First-principles data

Ni8In3GaTaTe8 [P63/mmc, no. 194]
functional: r²SCAN+rVV10
volume: 20.1 Å³ per atom

Sr2LaSc4Sb4S3 [I4/mmm, no. 139]
functional: r2SCAN
bulk modulus: 64 GPa

RhBO3 [R-3c, no. 167]
functional: B3LYP
calculated least direct gap: 3.42 eV
calculated band gap with spin-orbit coupling: 3.34 eV
density: 5.83 g/cm³
energy above competing phases: -50 meV/atom

RbBa16V7I48 [P-1]
functional: r²SCAN+U+rVV10
shear modulus: 9 GPa
Young's modulus: 23 GPa